Relaxed structures from a DFT study of amorphous Ta36Al54C10; melt-quenched

They can include metastable forms, forms that only their symmetry keeps from distorting, and reference structures, such as a clean host or a free molecule. Many lattices were held, and may come from another functional. Learned potentials proposed many of the starting structures, and made any amorphous part.

A cell of the glass (76 Al, 14 C and 50 Ta atoms), relaxed in PBEsol with its volume free:
140
Lattice="13.0063 0 0 0 13.0063 0 0 0 13.0063" pbc="T T T"
Al 4.157 6.997 0.314
Ta 1.533 11.747 0.315
Al 5.388 4.372 0.354
Al 6.121 9.872 0.383
C 12.763 12.862 0.422
Al 10.09 8.898 0.47
Ta 3.203 9.535 0.507
C 0.255 3.734 0.673
Al 6.2 12.717 0.741
Ta 12.192 1.904 0.792
Al 9.644 3.091 0.834
Ta 0.912 5.714 0.943
Al 7.048 2.252 1.022
Ta 0.321 8.92 1.19
C 12.151 7.144 1.29
Al 4.202 1.597 1.372
Ta 10.167 6.319 1.353
Ta 9.125 0.392 1.729
Al 7.79 5.044 1.756
C 11.772 10.174 1.875
Ta 7.9 8.12 1.954
Al 3.295 4.868 2.112
Al 11.61 4.269 2.244
Ta 4.272 11.618 2.23
Al 7.326 11.221 2.347
Al 5.473 6.456 2.422
Ta 12.443 12.353 2.485
Al 1.995 0.398 2.624
Ta 2.681 7.755 2.639
C 0.097 1.404 2.691
Ta 0.991 3.267 2.711
Al 5.323 9.082 2.685
Al 1.794 10.479 2.735
Ta 5.709 3.673 2.827
Ta 9.978 10.724 2.754
C 8.72 6.46 3.082
Ta 12.595 6.705 3.219
Ta 6.182 0.846 3.314
Al 8.334 2.799 3.289
C 10.448 12.779 3.394
Ta 10.988 1.892 3.516
Al 10.128 7.973 3.608
Al 3.427 2.566 3.849
Ta 12.387 9.625 3.931
Ta 9.994 5.161 4.22
Al 7.926 9.538 4.213
Al 1.894 5.632 4.295
Ta 7.089 5.698 4.364
Al 3.58 10.147 4.627
Al 5.961 11.325 4.555
Ta 8.616 12.424 4.625
Al 0.416 1.365 4.706
Al 4.447 7.369 4.752
Al 3.849 12.999 4.751
Al 12.498 4.116 4.91
Ta 1.257 11.721 5.008
Al 4.354 4.633 5.168
Ta 1.615 8.332 5.186
Al 6.436 3.042 5.296
Ta 11.401 12.34 5.301
Al 11.798 7.525 5.633
Al 9.041 2.099 5.7
Ta 10.047 9.682 5.791
Ta 6.492 0.488 6.093
Ta 1.968 3.474 6.101
Al 8.933 7.167 6.07
Al 6.601 8.683 6.196
Al 11.49 1.918 6.478
Al 8.282 4.642 6.521
C 9.663 11.629 6.473
Al 4.231 1.987 6.631
Al 12.76 10.11 6.585
Al 1.868 0.752 6.685
Al 2.985 6.324 6.777
Al 10.957 5.193 6.881
Ta 5.828 6.18 6.876
Al 7.722 11.08 6.946
Al 4.813 11.634 6.914
Ta 4 8.948 7.044
Al 0.409 6.038 7.13
Ta 9.444 0.327 7.699
Ta 2.071 11.236 7.677
Al 7.421 2.277 7.774
Al 1.526 8.459 7.946
C 5.8 7.981 7.957
Al 11.167 8.149 8.089
Al 10.692 10.909 8.079
C 1.957 3.911 8.195
Ta 9.819 3.287 8.324
Ta 12.91 3.455 8.309
Ta 4.045 4.312 8.286
Ta 12.658 0.274 8.399
C 4.047 10.594 8.415
Al 8.716 8.886 8.512
Al 9.143 6.103 8.703
Al 6.875 12.838 8.793
Al 6.916 4.499 8.949
Ta 5.999 9.835 8.95
Ta 2.293 1.842 9.114
Al 5.181 1.94 9.131
Ta 4.13 7.147 9.172
Ta 12.974 10.576 9.291
Ta 4.355 12.395 9.532
Al 6.905 7.225 9.561
Ta 1.635 5.516 9.675
C 0.18 1.935 9.756
Ta 11.514 5.415 9.873
C 2.116 7.65 9.891
Al 0.025 7.823 9.866
Al 8.633 11.196 9.879
Al 8.901 1.546 10.068
Ta 2.932 9.625 10.091
C 3.616 5.264 10.221
Al 10.94 12.218 10.238
Al 1.873 12.162 10.344
Al 11.333 2.595 10.473
Ta 10.733 9.353 10.692
Al 3.747 3.241 10.905
Al 9.103 4.261 10.864
Ta 5.452 5.524 11.072
Al 6.423 11.486 11.187
Al 6.758 3.112 11.341
Al 7.927 9.059 11.324
Ta 12.965 0.532 11.408
Al 5.099 8.492 11.365
Ta 0.755 3.288 11.491
Al 9.546 6.836 11.476
Al 5.166 1.02 11.671
Al 0.564 9.787 11.716
Al 1.915 7.605 11.997
Al 7.811 0.673 12.082
Al 2.542 1.113 12.138
Al 3.963 11.65 12.126
Al 2.83 5.083 12.21
Ta 12.08 7.232 12.22
Al 10.312 0.649 12.285
Al 11.485 4.545 12.515
Al 7.128 6.792 12.777
Ta 11.538 11.136 12.936
Ta 8.657 11.184 12.876

A cell of the glass (76 Al, 14 C and 50 Ta atoms), relaxed in PBEsol with its volume free:
140
Lattice="12.9864 0 0 0 12.9864 0 0 0 12.9864" pbc="T T T"
Ta 6.185 4.684 0.074
Al 8.937 10.104 0.101
Al 2.233 0.827 0.251
Al 11.545 9.763 0.262
Al 3.664 9.854 0.256
C 7.853 3.427 0.356
Al 1.146 9.673 0.436
Ta 10.975 5.488 0.517
Al 1.703 3.289 0.551
Ta 2.757 7.206 0.632
Al 0.117 12.178 0.631
Ta 9.478 2.103 0.738
Ta 4.347 2.437 0.902
Al 5.579 7.66 0.916
C 5.926 0.924 1.044
Al 12.589 1.884 1.31
Ta 7.584 12.559 1.276
C 6.938 6.244 1.437
Ta 10.026 7.923 1.432
Ta 8.636 4.839 1.782
Al 6.849 2.521 1.957
Ta 12.808 7.725 2.002
Ta 2.584 11.877 1.956
Al 3.3 4.798 2.11
Ta 5.192 10.505 2.306
Al 10.092 10.833 2.342
Ta 0.445 4.74 2.48
Al 7.794 9.666 2.503
Al 10.958 3.415 2.576
Ta 11.266 0.156 2.827
Ta 2.237 1.832 2.834
Al 0.006 10.54 2.753
Ta 4.967 0.323 2.881
Ta 2.449 9.353 2.881
Ta 5.947 5.363 3.103
Al 4.204 7.381 3.06
Al 10.968 6.049 3.234
Al 8.056 7.185 3.153
Al 8.697 1.142 3.409
Al 1.87 6.653 3.742
C 3.054 0.028 3.765
Al 4.619 3.041 3.783
C 0.721 8.595 3.803
C 4.319 9.292 3.833
Al 10.646 8.653 3.944
Al 7.525 3.535 4.109
Al 6.812 11.747 4.082
Ta 12.866 2.295 4.288
Ta 1.125 12.45 4.424
Al 2.159 3.945 4.499
Ta 6.199 8.721 4.498
C 12.151 0.303 4.777
Al 10.034 4.063 4.915
Ta 3.888 11.258 4.859
Ta 9.091 10.705 5.035
Al 11.714 11.287 4.959
Al 6.261 1.29 5.071
Al 12.728 4.867 5.221
Ta 12.804 7.498 5.332
Al 10.32 0.864 5.368
Ta 4.35 5.862 5.365
Ta 3.229 1.381 5.52
Ta 7.578 5.763 5.519
Al 1.079 9.92 5.51
Al 3.515 8.47 5.594
Al 10.27 6.46 5.898
Al 8.463 8.281 5.962
Ta 8.395 2.661 6.33
Ta 5.7 3.537 6.383
Al 6.661 10.483 6.478
Al 8.031 12.84 6.46
Ta 11.074 9.111 6.604
Al 11.79 2.997 6.77
Ta 12.651 0.433 6.896
Al 3.073 3.933 6.899
C 5.99 5.61 6.882
Al 2.008 6.373 6.872
Al 5.912 7.63 6.906
Al 2.109 12.145 6.946
Al 5.145 12.742 7.029
Al 10.368 11.768 7.205
Al 4.144 10.296 7.561
Al 12.084 6.353 7.716
Al 10.096 1.397 7.983
Al 1.68 1.964 7.987
Ta 0.672 8.471 8.028
Al 7.396 4.666 8.181
Al 12.522 10.849 8.228
Ta 4.429 1.992 8.33
Ta 10.056 4.428 8.34
Al 8.969 9.744 8.257
Al 0.641 4.374 8.424
Ta 7.286 1.714 8.475
Ta 4.768 5.781 8.609
Al 8.662 7.05 8.596
Al 3.258 8.041 8.698
C 10.482 6.344 9.008
Al 6.636 10.76 9.095
Al 8.688 12.44 9.087
Al 1.998 10.496 9.196
Al 3.435 12.639 9.287
Ta 12.149 2.351 9.43
Al 5.795 8.263 9.405
Ta 11.094 8.331 9.446
Al 3.06 3.982 9.533
Al 0.836 12.929 9.487
C 12.945 7.206 9.61
Al 11.272 12.736 9.805
Al 5.707 0.313 10.214
Ta 5.789 3.631 10.172
Ta 1.749 6.316 10.212
C 7.698 2.721 10.35
C 10.535 3.538 10.267
Ta 11.81 5.435 10.536
Al 6.916 6.144 10.584
Ta 9.453 1.597 10.739
Al 4.594 10.476 10.717
Ta 7.973 8.836 10.799
Al 10.082 10.566 10.757
Al 1.013 3.553 10.99
Ta 12.797 10.714 11.038
Ta 3.55 1.808 11.153
Al 2.277 8.844 11.208
Al 4.415 7.036 11.337
Ta 8.868 4.22 11.519
Ta 7.681 11.921 11.455
Al 12.848 0.849 11.669
Al 10.137 7.35 11.69
Al 12.794 7.883 11.701
Ta 2.26 11.697 11.652
C 4.953 3.217 12.024
Al 11.467 3.159 12.109
Al 3.414 4.7 12.137
Ta 6.848 1.855 12.258
C 8.629 0.538 12.538
Al 0.616 5.601 12.817
Ta 10.494 12.438 12.807
Al 7.976 6.901 12.865
Al 6.362 10.102 12.901
Ta 4.777 12.465 12.867

A cell of the glass (76 Al, 14 C and 50 Ta atoms), relaxed in PBEsol with its volume free:
140
Lattice="12.9932 0 0 0 12.9932 0 0 0 12.9932" pbc="T T T"
Al 5.195 11.354 0.022
Ta 6.026 0.861 0.185
Al 0.016 3.864 0.152
Ta 7.053 4.099 0.193
Ta 5.446 8.727 0.248
Ta 9.661 6.053 0.358
Al 12.758 1.124 0.456
Al 1.124 6.939 0.459
Ta 2.118 9.684 0.81
Ta 12.032 8.547 0.888
Ta 2.684 12.656 0.907
Al 10.135 0.591 1.22
Ta 12.804 11.442 1.167
Ta 10.132 3.394 1.331
Ta 2 2.595 1.643
Al 4.031 4.466 1.595
Al 10.01 10.393 1.641
Al 11.951 5.786 1.81
Al 6.12 6.219 1.795
Al 3.613 7.382 1.84
Al 8.055 8.034 1.754
Ta 7.16 10.628 1.819
Al 7.756 1.937 2
Al 4.44 1.709 2.17
C 0.423 9.671 2.178
Al 4.314 10.217 2.392
Al 5.584 12.602 2.513
Al 8.435 5.119 2.632
Ta 1.663 5.327 2.707
Al 0.862 0.417 2.797
Al 12.683 3.043 2.865
Al 10.351 7.669 2.936
Al 6.014 3.651 3.131
Al 1.259 8.101 3.064
Al 11.301 12.37 3.108
Al 1.853 10.858 3.305
C 12.723 5.098 3.528
Ta 5.916 8.301 3.545
Al 10.362 1.691 3.642
Al 8.323 12.611 3.676
Ta 11.932 9.821 3.793
Ta 4.465 5.723 4.022
Ta 8.662 9.756 3.959
Ta 10.761 4.541 4.14
Ta 3.336 3.018 4.177
Al 6.125 10.861 4.414
Al 3.562 12.933 4.42
Ta 8.25 2.917 4.496
Ta 6.074 1.184 4.702
C 2.624 4.962 4.706
C 8.733 5.076 4.721
C 4.251 7.672 4.742
Ta 12.421 7.009 4.769
Al 7.007 5.989 4.896
Al 0.15 12.045 4.999
Ta 1.227 1.515 5.205
Ta 0.734 4.246 5.216
Ta 3.82 9.642 5.213
Al 10.46 11.682 5.436
Ta 2.399 6.947 5.471
Al 9.69 6.602 5.561
Al 1.167 9.339 5.602
Al 5.609 3.813 5.753
C 12.188 8.927 5.833
Al 11.598 2.468 5.91
Al 7.389 8.439 6.032
Al 8.004 11.174 6.215
Ta 10.053 9.136 6.291
C 7.087 0.1 6.415
Ta 9 0.919 6.356
Ta 5.138 12.214 6.635
Ta 3.765 1.709 6.749
Ta 9.231 3.962 6.81
Al 11.71 4.9 6.751
Ta 5.093 6.948 6.79
Ta 2.189 11.845 6.847
Ta 3.16 4.478 6.864
C 1.701 0.927 7.218
C 3.845 10.525 7.203
Ta 12.474 10.557 7.203
Al 6.832 2.029 7.317
Al 12.539 0.343 7.358
Al 11.834 7.528 7.363
C 3.087 6.597 7.523
Al 7.25 5.455 7.738
Ta 0.816 2.805 7.785
Ta 0.972 6.034 7.872
Ta 2.88 8.713 7.918
Ta 5.661 9.607 7.866
C 8.763 2.262 8.081
Ta 10.113 11.857 8.128
Al 9.377 7.065 8.175
Al 8.35 9.713 8.408
Al 5.3 3.749 8.518
Al 7.132 12.114 8.464
Ta 10.943 2.367 8.596
C 1.953 4.348 8.745
Al 4.935 0.932 9.022
Al 0.364 8.57 9.01
Al 11.009 5.119 9.144
Al 4.053 11.366 9.11
Ta 2.199 0.481 9.245
Al 7.026 7.597 9.215
Al 10.856 9.359 9.203
Al 1.526 10.788 9.382
Al 8.861 0.861 9.614
Ta 3.425 5.742 9.613
Ta 8.313 3.533 9.726
Ta 3.144 2.966 9.822
Al 12.206 11.794 9.75
Al 4.646 8.185 9.969
Al 12.862 1.518 10.254
Ta 0.431 4.299 10.308
Al 6.288 5.302 10.397
Al 1.134 6.822 10.589
Al 6.198 10.167 10.59
Al 9.131 11.158 10.585
Al 9.044 5.925 10.709
Al 6.027 2.534 10.925
Al 6.657 12.867 10.892
Al 3.902 0.269 11.432
Ta 10.829 3.515 11.357
Ta 10.788 0.281 11.53
Al 3.218 10.442 11.472
Al 10.243 8.293 11.626
Ta 0.532 9.251 11.668
Ta 0.926 12.202 11.75
Al 1.78 1.906 11.943
Al 11.934 6.171 11.857
Al 3.113 7.789 11.98
Ta 8.519 1.93 12.214
Al 2.393 4.727 12.24
Al 11.252 10.646 12.155
C 8.989 4.144 12.299
Al 7.288 7.005 12.29
Al 4.855 5.899 12.402
Al 8.016 9.606 12.466
Al 4.139 2.72 12.649
C 10.828 1.955 12.871
Al 8.289 12.253 12.95
